First-principles data

Pb3S2Se [P-3m1] / SevenNet-0 (machine-learned potential) / shear modulus (Hill average): 21.62 GPa / Young's modulus (Hill average): 56.21 GPa / elastic constant C11: 74.57 GPa / elastic constant C12: 28.07 GPa / elastic constant C13: 38.19 GPa / elastic constant C33: 63.39 GPa
Fe₂PtPd intermetallic [Cmmm, no. 65] / EAM (force field) / shear modulus (Hill average): 58.08 GPa / Young's modulus (Hill average): 158.4 GPa / Poisson's ratio (Hill average): 0.364
indium aluminum oxide InAlO₃ [R32, no. 155] / DFT (LDA) / shear modulus (Hill average): 95.64 GPa / Young's modulus (Hill average): 250.0 GPa / elastic constant C11: 379.4 GPa / elastic constant C12: 182.5 GPa
TiGe₃N₄O₂ [P1, no. 1] / MACE-MPA-0 (machine-learned potential) / shear modulus (Hill average): 37.92 GPa / Young's modulus (Hill average): 90.24 GPa / highest zone-centre vibration of the computed cell: 730.5 cm⁻¹ / energy of mixing from Ti2N2O and Ge2N2O in the Cmc21 structure: 40.03 meV/atom / Poisson's ratio (Hill average): 0.190 / longitudinal speed of sound in a polycrystal: 4.981 km/s
indium gallium aluminum antimonide InGa₅Al₄Sb₁₀ [Pm, no. 6] / PET-OMAD-S (machine-learned potential) / shear modulus (Hill average): 26.41 GPa / Young's modulus (Hill average): 66.82 GPa / highest zone-centre vibration of the computed cell: 325.2 cm⁻¹ / energy of mixing from Ga3Al2Sb5 and In3Al2Sb5 in the Cm structure: 2.975 meV/atom
tungsten molybdenum silicide WMo₂Si₆ [C222, no. 21] / PET-OMAD-S+D3(BJ) (machine-learned potential) / shear modulus (Hill average): 148.5 GPa / Young's modulus (Hill average): 364.5 GPa / Poisson's ratio (Hill average): 0.227 / longitudinal speed of sound in a polycrystal: 7.333 km/s / transverse speed of sound in a polycrystal: 4.356 km/s / elastic Debye temperature: 613.4 K
barium strontium zirconium oxide BaSrZr₂O₆ [R3m, no. 160] / rigid-ion Morse (force field) (remark: doubtful) / shear modulus (Hill average): 102.7 GPa / Young's modulus (Hill average): 259.1 GPa / elastic constant C11: 387.7 GPa / elastic constant C12: 77.64 GPa / elastic constant C44: 77.53 GPa / highest zone-centre vibration of the computed cell: 956.6 cm⁻¹
hafnium zirconium titanium nitride HfZrTiN₃ [I4mm, no. 107] / PET-OMat-S (machine-learned potential) / shear modulus (Hill average): 137.6 GPa / Young's modulus (Hill average): 348.4 GPa / elastic constant C11: 449.5 GPa / elastic constant C12: 199.3 GPa / elastic constant C13: 127.2 GPa / elastic constant C33: 436.3 GPa
ScTiAl2O6 [R3] / MACE-MPA-0 (machine-learned potential) / shear modulus (Hill average): 92.52 GPa / Young's modulus (Hill average): 237.8 GPa / highest zone-centre vibration of the computed cell: 687.1 cm⁻¹
YBiSbO₄Br [I4/mmm, no. 139] / MACE-MPA-0+D3(BJ) (machine-learned potential) / shear modulus (Hill average): 44.32 GPa / Young's modulus (Hill average): 114.2 GPa / highest zone-centre vibration of the computed cell: 547.6 cm⁻¹ / energy of mixing from YBi2O4Br and YSb2O4Br in the P4/mmm structure: -22.15 meV/atom / Poisson's ratio (Hill average): 0.288 / longitudinal speed of sound in a polycrystal: 4.593 km/s
CsRb3Br2I2 [I4mm] / PET-OMat-S (machine-learned potential) / shear modulus (Hill average): 4.69 GPa / Young's modulus (Hill average): 12.42 GPa / highest zone-centre vibration of the computed cell: 84.32 cm⁻¹ / energy of mixing from Cs2BrI and Rb2BrI in the P4/mmm structure: 3.856 meV/atom / Poisson's ratio (Hill average): 0.325 / longitudinal speed of sound in a polycrystal: 2.149 km/s
Sc₂TaNbN₄O₂ [Amm2, no. 38] / DFT-PBE / shear modulus (Hill average): 36.13 GPa / Young's modulus (Hill average): 100.2 GPa / highest zone-centre vibration of the computed cell: 840.1 cm⁻¹ / energy of mixing from ScNbN2O and ScTaN2O in the Cmmm structure: 0.287 meV/atom / Poisson's ratio (Hill average): 0.387 / longitudinal speed of sound in a polycrystal: 6.564 km/s
Mg5Zn2O7 [C2/m] / MACE-MPA-0 (machine-learned potential) / shear modulus (Hill average): 92.96 GPa / Young's modulus (Hill average): 232.2 GPa / Poisson's ratio (Hill average): 0.249
sodium lithium niobium oxide NaLiNb₂O₆ [R3, no. 146] / DFT-PBE / shear modulus (Hill average): 35.11 GPa / Young's modulus (Hill average): 91.53 GPa / energy of mixing from LiNbO3 and NaNbO3 in the R-3 structure: 9.087 meV/atom / Poisson's ratio (Hill average): 0.303 / longitudinal speed of sound in a polycrystal: 5.448 km/s / transverse speed of sound in a polycrystal: 2.895 km/s
Ni2Cu3Au3 [P2/m] / EAM (force field) / shear modulus (Hill average): 30.85 GPa / Young's modulus (Hill average): 84.97 GPa / highest zone-centre vibration of the computed cell: 226.5 cm⁻¹ / energy of mixing from NiCu3 and NiAu3 in the R-3m structure: -76.90 meV/atom / Poisson's ratio (Hill average): 0.377 / longitudinal speed of sound in a polycrystal: 3.377 km/s
barium zirconium titanium oxide Ba₂ZrTiO₆ [Fm-3m, no. 225] / DFT-PBEsol / shear modulus (Hill average): 107.0 GPa / Young's modulus (Hill average): 265.0 GPa / energy of mixing from BaZrO3 and BaTiO3 in the Pm-3m structure: -3.359 meV/atom / Poisson's ratio (Hill average): 0.239 / longitudinal speed of sound in a polycrystal: 7.120 km/s / transverse speed of sound in a polycrystal: 4.172 km/s
ordered PtGe₀.₅Si₀.₅ [P2₁/m, no. 11] / PET-OMat-S (machine-learned potential) / shear modulus (Hill average): 50.19 GPa / Young's modulus (Hill average): 135.8 GPa
ordered Zn₀.₂₅Cd₀.₇₅Te [P-43m, no. 215] / PET-OMat-S (machine-learned potential) / shear modulus (Hill average): 15.04 GPa / Young's modulus (Hill average): 39.65 GPa / energy of mixing from CdTe and ZnTe in the F-43m structure: 5.978 meV/atom / Poisson's ratio (Hill average): 0.318 / longitudinal speed of sound in a polycrystal: 3.206 km/s / transverse speed of sound in a polycrystal: 1.656 km/s
TaNbVC₂N [Pm, no. 6] / PET-OMat-S (machine-learned potential) / shear modulus (Hill average): 118.0 GPa / Young's modulus (Hill average): 306.5 GPa / highest zone-centre vibration of the computed cell: 723.3 cm⁻¹ / energy of mixing from TaNbVN3 and TaNbVC3 in the P-6 structure: -15.10 meV/atom
ordered HgSe₀.₂₅S₀.₇₅ [P-43m, no. 215] / Stillinger-Weber (force field) / shear modulus (Hill average): 22.68 GPa / Young's modulus (Hill average): 60.82 GPa / energy of mixing from HgSe and HgS in the F-43m structure: 2.905 meV/atom / Poisson's ratio (Hill average): 0.341 / longitudinal speed of sound in a polycrystal: 3.460 km/s / transverse speed of sound in a polycrystal: 1.699 km/s
titanium tantalum niobium nitride TiTa₂Nb₂N₅ [C2/m, no. 12] / MACE-MPA-0 (machine-learned potential) / shear modulus (Hill average): 75.44 GPa / Young's modulus (Hill average): 207.6 GPa
Mo₃Ru intermetallic [Fm-3m, no. 225] / MACE-MPA-0 (machine-learned potential) / shear modulus (Hill average): 43.34 GPa / Young's modulus (Hill average): 123.5 GPa / Poisson's ratio (Hill average): 0.425 / longitudinal speed of sound in a polycrystal: 5.576 km/s / transverse speed of sound in a polycrystal: 2.019 km/s / elastic Debye temperature: 275.7 K
Li2Zn2SbP [P-4m2] / DFT-PBEsol / shear modulus (Hill average): 38.69 GPa / Young's modulus (Hill average): 94.47 GPa / energy of mixing from LiZnP and LiZnSb in the F-43m structure: 39.78 meV/atom / Poisson's ratio (Hill average): 0.221 / longitudinal speed of sound in a polycrystal: 4.855 km/s / transverse speed of sound in a polycrystal: 2.906 km/s
HgZn4S5 [R3m] / SevenNet-0 (machine-learned potential) / shear modulus (Hill average): 25.47 GPa / Young's modulus (Hill average): 67.52 GPa / elastic constant C11: 103.9 GPa / elastic constant C12: 47.05 GPa / elastic constant C13: 40.63 GPa / elastic constant C33: 116.8 GPa
ordered Ge₀.₂₅Si₀.₇₅ [Cm, no. 8] / DFT-PBEsol / shear modulus (Hill average): 59.39 GPa / Young's modulus (Hill average): 145.3 GPa / Poisson's ratio (Hill average): 0.224 / longitudinal speed of sound in a polycrystal: 7.270 km/s / transverse speed of sound in a polycrystal: 4.338 km/s / elastic Debye temperature: 521.1 K
SnSi₂Ge₃ [P3m1, no. 156] / PET-MAD-S 1.6 (machine-learned potential) / shear modulus (Hill average): 37.06 GPa / Young's modulus (Hill average): 93.77 GPa / elastic constant C11: 119.3 GPa / elastic constant C12: 41.80 GPa / elastic constant C13: 35.10 GPa / elastic constant C33: 136.8 GPa
MnCo₂Pd₃Ni₆ intermetallic [Pm, no. 6] / PET-OMat-S (machine-learned potential) / shear modulus (Hill average): 75.40 GPa / Young's modulus (Hill average): 197.0 GPa / highest zone-centre vibration of the computed cell: 262.0 cm⁻¹
Ti4TaNbMoAl9 [Pmmm] / MACE-MPA-0 (machine-learned potential) / shear modulus (Hill average): 61.15 GPa / Young's modulus (Hill average): 161.6 GPa / highest zone-centre vibration of the computed cell: 324.6 cm⁻¹ / energy of mixing from Ti4TaNb2Al9 and Ti4TaMo2Al9 in the Pmmm structure: -8.030 meV/atom
ordered CsI₀.₅Br₀.₅ [P4/mmm, no. 123] / DFT-PBEsol / shear modulus (Hill average): 4.98 GPa / Young's modulus (Hill average): 12.98 GPa / energy of mixing from CsI and CsBr in the Fm-3m structure: 15.08 meV/atom / Poisson's ratio (Hill average): 0.303 / longitudinal speed of sound in a polycrystal: 2.155 km/s / transverse speed of sound in a polycrystal: 1.146 km/s
ordered NiGe₀.₅Si₀.₅ [P2₁/m, no. 11] / SevenNet-0 (machine-learned potential) / shear modulus (Hill average): 34.59 GPa / Young's modulus (Hill average): 96.22 GPa
ordered Al₀.₅In₀.₅N [P-4m2, no. 115] / PET-OMat-S+D3(BJ) (machine-learned potential) / shear modulus (Hill average): 79.45 GPa / Young's modulus (Hill average): 204.6 GPa / energy of mixing from AlN and InN in the F-43m structure: 59.61 meV/atom / Poisson's ratio (Hill average): 0.287 / longitudinal speed of sound in a polycrystal: 6.963 km/s / transverse speed of sound in a polycrystal: 3.804 km/s
barium europium oxide BaEu₃O₄ [Pm-3m, no. 221] / MACE-MPA-0 (machine-learned potential) / shear modulus (Hill average): 51.59 GPa / Young's modulus (Hill average): 126.6 GPa / highest zone-centre vibration of the computed cell: 316.3 cm⁻¹ / energy of mixing from EuO and BaO in the Fm-3m structure: 82.02 meV/atom / Poisson's ratio (Hill average): 0.227 / longitudinal speed of sound in a polycrystal: 4.400 km/s